Calculated properties

transition-state theory on r2SCAN+rVV10 gives the reaction [C4H9S]* + Ru(tmm)(CO)3 → [C4H9S]Ru(tmm)(CO)2* + CO (Ru(tmm)(CO)3 = tricarbonyl(trimethylenemethane)ruthenium) at a full inhibitor layer of butanethiol (bound by BuSH + NH2* → C4H9S* + NH3; 3.4 per nm²) on Si(100)-(2×1), with one NH2 and one H on each dimer, and every NH2 on the same side of the row (1.18 nm² cell, gas at 10 Pa) (remark: not checked against measurements; a spectator ligand has slipped on or left its metal; an unconfirmed saddle; with estimated vibrations) an Arrhenius activation energy Ea with the adsorbed state as initial state, T = 250 °C of 2.15 eV, a log10 of the forward prefactor in s⁻¹ at 250 °C, with the adsorbed state as the initial state of 13.7, a log10 of the rate constant from the adsorbed state in s⁻¹ at 250 °C of -7.1, a log10(k_−1/s⁻¹) for the reverse step at 250 °C of 4.0 and a log10 of the reactive uptake coefficient at 250 °C of -21.2. transition-state theory on ωB97M-V//r2SCAN+rVV10 predicts that the reaction Hf(NMe2)4 → HfC8H24N4(H)* (in which the surface's O-H bond parts, with what it took from the surface in brackets; Hf(NMe2)4 = tetrakis(dimethylamido)hafnium) at a full inhibitor layer of dichlorodimethylsilane (bound by SiMe2Cl2 + H* → SiC2H6Cl* + HCl; 3.3 per nm²) on OH-terminated amorphous HfO2 (6.7 OH nm⁻²) (lateral cell area 1.19 nm², under 10 Pa of gas) (remark: not checked against measurements; one patch of a glass that a learned potential made; the product can fall back, so it assumes a further step that takes 1 s; with estimated vibrations) has a log10 of the net rate per site in s⁻¹ at 150 °C, for this reaction in the absence of competing ones of -16.2, a log10 of the net rate per site in s⁻¹ at 250 °C, for this reaction in the absence of competing ones of -17.1 and a log10 of the net rate per site in s⁻¹ at 350 °C, for this reaction in the absence of competing ones of -17.7. transition-state theory on optB88-vdW//r2SCAN+rVV10 predicts that the reaction MoO2(acac)2 → C10H13MoO6* + H* (by C-H scission; MoO2(acac)2 = bis(acetylacetonato)dioxomolybdenum) at a full inhibitor layer of (dimethylamino)trimethylsilane (bound by SiMe3(NMe2) → SiC5H14N* + ½ H2; 2.0 per nm²) on clean (110) surface of tungsten (lateral cell area 1.48 nm², under 10 Pa of gas) (remark: not checked against measurements; assumes that the H is carried off; with estimated vibrations) has a log10 of the net rate per site in s⁻¹ at 150 °C, for this reaction in the absence of competing ones of -18.1, a log10 of the net rate per site in s⁻¹ at 250 °C, for this reaction in the absence of competing ones of -12.2 and a log10 of the net rate per site in s⁻¹ at 350 °C, for this reaction in the absence of competing ones of -8.1. r2SCAN+rVV10 gives HfCl4 adsorbed on a full inhibitor layer of (dimethylamino)trimethylsilane (bound by SiMe3(NMe2) → SiC5H14N* + ½ H2; 1.9 per nm²) on clean (110) surface of copper (in-plane cell area 1.08 nm²) (remark: not checked against measurements) an energy of molecular adsorption, with negative values meaning bound of -1.19 eV. ωB97M-V//r2SCAN+rVV10 gives bis(ethylcyclopentadienyl)ruthenium adsorbed on amorphous Si3N4 functionalized with fluorine at 4.3 atoms/nm² and NH at 4.3 groups/nm² (in-plane cell area 1.16 nm²) (remark: not checked against measurements; crowded by its periodic images; one patch of a glass that a learned potential made; the slab has a lower form) an energy of molecular adsorption, with negative values meaning bound of -0.98 eV. r2SCAN+rVV10 predicts that the reaction Ru(tmm)(CO)3 → C7H5O3Ru* + H* (by C-H scission; Ru(tmm)(CO)3 = tricarbonyl(trimethylenemethane)ruthenium) at a full inhibitor layer of butyltrihydroxysilane (bound by Si(nBu)(OH)3 → SiC4H11O3* + ½ H2; 5.1 per nm²), less one molecule per cell, on clean (0001) surface of ruthenium (in-plane cell area 1.57 nm²) (remark: an unconfirmed saddle; the reference layer relaxed to a lower form) has a r‡(C–H) for the reacting atoms of 1.49 angstrom, a r‡(H–Ru) for the reacting atoms of 3.18 angstrom and a r‡(C–Ru) for the reacting atoms of 2.21 angstrom. transition-state theory on optB88-vdW//r2SCAN+rVV10 gives the reaction MoO2Cl2 → MoO2Cl* + Cl* at a full inhibitor layer of butanethiol (bound by BuSH → C4H9S* + ½ H2; 5.0 per nm²) on Mo(110), with half a layer of O in threefold hollows (2×1) (1.82 nm² cell, gas at 10 Pa) (remark: not checked against measurements; from a constrained structure, not a true saddle; the inhibitors move aside, over an unknown barrier; the top may be a constrained point on the way into the layer; with estimated vibrations) a log10 of the rate constant from the adsorbed state in s⁻¹ at 400 °C of 3.2. transition-state theory on ωB97M-V//r2SCAN+rVV10 gives the reaction Ge-H* + HfCp(NMe2)3 → Ge-Hf(C5H5)(NMe2)2* + HNMe2 (HfCp(NMe2)3 = (cyclopentadienyl)tris(dimethylamido)hafnium) on hydrogen-passivated Si0.5Ge0.5(100)-(2×1) surface with a single H on every dimer atom (lateral cell area 1.22 nm², under 10 Pa of gas) (remark: r2SCAN+rVV10 missed its lab check on sticking probabilities; one random arrangement of the alloy) an Arrhenius activation energy Ea with the adsorbed state as initial state, T = 250 °C of 0.48 eV, a log10 of the rate constant from the adsorbed state in s⁻¹ at 250 °C of 7.9, a log10(k_−1/s⁻¹) for the reverse step at 250 °C of 8.0 and a log10 of the reactive uptake coefficient at 250 °C of -4.2. optB88-vdW//r2SCAN+rVV10 gives the reaction C4H7O2* + H2 → nPrCOOH + H* at a full inhibitor layer of butanoic acid (bound by nPrCOOH + OH* → C4H7O2* + H2O; 0.7 per nm²) on methylated amorphous SiO2 (a model of SiOCH), with 2.8 Si-CH3 and 1.4 OH per nm² (1.45 nm² cell) (remark: r2SCAN+rVV10 missed its lab check on layers' densities and losses; one patch of a glass that a learned potential made; the slab may have a lower form) an Ea from the adsorbed state of 1.59 eV, a ΔE‡ relative to the separated reactants of 1.43 eV, a reaction energy to the adsorbed products, relative to the separated reactants of 0.51 eV, a net reaction energy with reactants and products at infinite separation of 1.29 eV and an energy of desorption of the volatile product of 0.78 eV. transition-state theory on r2SCAN+rVV10 predicts that the reaction Ru(PhEt)(Et-chd) → Ru(Et-chd)* + PhEt* (Ru(PhEt)(Et-chd) = (1-ethyl-1,4-cyclohexadiene)(ethylbenzene)ruthenium) on clean (0001) surface of cobalt (lateral cell area 1.47 nm², under 10 Pa of gas) (remark: this method missed its lab check on sticking probabilities; crowded by its periodic images; from a constrained structure, not a true saddle; the adsorbed molecule has a nearly broken bond; with estimated vibrations) has a log10 of the net rate per site in s⁻¹ at 150 °C, for this reaction in the absence of competing ones of 4.2, a log10 of the net rate per site in s⁻¹ at 250 °C, for this reaction in the absence of competing ones of 4.1, a log10 of the net rate per site in s⁻¹ at 350 °C, for this reaction in the absence of competing ones of 4.1 and a log10 of the net rate per site in s⁻¹ at 450 °C, for this reaction in the absence of competing ones of 4.0. rev-vdW-DF2//r2SCAN+rVV10 predicts that the reaction Mo(cht)(CO)3 → C10H7MoO3* + H* (by C-H scission, on the surface's metal atoms; Mo(cht)(CO)3 = tricarbonyl(cycloheptatriene)molybdenum) at a full inhibitor layer of 3-hexyne (bound by hexyne → C6H9* + ½ H2; 2.8 per nm²) on bare (100) face of TiN (in-plane cell area 1.78 nm²) (remark: not checked against measurements) has a ΔE‡ relative to the separated reactants of 2.04 eV, an Ea from the adsorbed state of 2.50 eV and a TS energy on the inhibited surface relative to that on the uninhibited surface, each at its best site of 2.20 eV. transition-state theory on optB88-vdW//r2SCAN+rVV10 predicts that the reaction Hf(NMe2)4 → C8H23HfN4* + H* (by C-H scission; Hf(NMe2)4 = tetrakis(dimethylamido)hafnium) at a full inhibitor layer of aniline (bound by aniline → C6H6N* + ½ H2; 3.0 per nm²) on clean (111) surface of rhodium (lateral cell area 0.99 nm², under 10 Pa of gas) (remark: not checked against measurements; a product has no bond to the surface, and might desorb; assumes that the H is carried off; its electronic state is in doubt; r2SCAN+rVV10's magnetism here may be an artefact; with estimated vibrations) has a log10 of the net rate per site in s⁻¹ at 150 °C, for this reaction in the absence of competing ones of -3.9, a log10 of the net rate per site in s⁻¹ at 250 °C, for this reaction in the absence of competing ones of -4.3 and a log10 of the net rate per site in s⁻¹ at 350 °C, for this reaction in the absence of competing ones of -4.7. transition-state theory on r2SCAN+rVV10 gives the reaction MoCl5 → MoCl4* + Cl* at a full inhibitor layer of aniline (bound by aniline + OH* → C6H6N* + H2O; 3.8 per nm²) on Ru(0001) surface covered by disordered RuO2 with 3.8 OH/nm² (Ru native-oxide model) (lateral cell area 1.57 nm², under 10 Pa of gas) (remark: not checked against measurements; from a constrained structure, not a true saddle; its electronic state is in doubt; one patch of a glass that a learned potential made; the adsorbed precursor is ionized, so this holds only at about one per cell; the product can fall back, so it assumes a further step that takes 1 s; the top may be a constrained point on the way into the layer; with estimated vibrations) a log10 of the net rate per site in s⁻¹ at 250 °C, for this reaction in the absence of competing ones of -4.8, a log10 of the net rate per site in s⁻¹ at 400 °C, for this reaction in the absence of competing ones of -7.0 and a log10 of the net rate per site in s⁻¹ at 550 °C, for this reaction in the absence of competing ones of -8.4. r2SCAN+rVV10 gives the reaction MoO2Cl2 → MoO2Cl* + Cl* at a full inhibitor layer of aniline (bound by aniline → aniline*; 1.3 per nm²), less one molecule per cell, on bare Ir(111) (1.59 nm² cell) (remark: an unconfirmed saddle) a r‡(Mo–Cl) for the reacting atoms of 2.48 angstrom, a r‡(Mo–Ir) for the reacting atoms of 2.61 angstrom and a r‡(Cl–Ir) for the reacting atoms of 3.49 angstrom. rev-vdW-DF2//r2SCAN+rVV10 predicts that the reaction [C6H5N]H* + Zr(NMe2)4 → [C6H5N]Zr(NMe2)3* + HNMe2 (Zr(NMe2)4 = tetrakis(dimethylamido)zirconium) at a full inhibitor layer of aniline (bound by aniline + OH* → C6H6N* + H2O; 2.3 per nm²), less one molecule per cell, on hydroxylated (-111) surface of monoclinic ZrO2, with 4.5 bridging OH groups per nm² (in-plane cell area 1.33 nm²) (remark: not checked against measurements) has a ΔE‡ relative to the separated reactants of -0.41 eV, an Ea from the adsorbed state of 1.18 eV, a reaction energy to the adsorbed products, relative to the separated reactants of -1.54 eV and a net reaction energy with reactants and products at infinite separation of -2.05 eV. optB88-vdW//r2SCAN+rVV10 predicts that the reaction Mo(C6H6)2 → C12H11Mo* + H* (by C-H scission, on the surface's metal atoms) on bare cubic TaN(100), distorted (1.54 nm² cell) (remark: not checked against measurements; a structure isn't fully relaxed; its electronic state is in doubt; the ideal slab's distortion is peculiar to this cell) has a reaction energy from the separated reactants to the adsorbed products, with the surface annealed of -2.79 eV. r2SCAN+rVV10 gives the reaction [C5H7O2]* + MoO2Cl2 → Cl* + [C5H7O2]MoO2Cl* at a full inhibitor layer of acetylacetone (enol) (bound by Hacac + OH* → C5H7O2* + H2O; 2.8 per nm²), less one molecule per cell, on wurtzite CoO(0001) with 5.7 bridging OH per nm² (a model of native cobalt oxide) (in-plane cell area 1.40 nm²) a r‡(Mo–O) for the reacting atoms of 2.59 angstrom, a r‡(Cl–Co) for the reacting atoms of 2.54 angstrom, a r‡(Mo–Cl) for the reacting atoms of 2.86 angstrom and a r‡(O–Co) for the reacting atoms of 2.51 angstrom. transition-state theory on optB88-vdW//r2SCAN+rVV10 predicts that bis(ethylcyclopentadienyl)ruthenium adsorbed on a full inhibitor layer of aniline (bound by aniline → C6H6N* + ½ H2; 4.3 per nm²) on bare (110) face of NiAl (lateral cell area 0.92 nm², under 10 Pa of gas) (remark: not checked against measurements; with estimated vibrations) has a base-10 logarithm of the equilibrium fractional coverage of the intact adsorbate at 250 °C, without reactions of -5.4.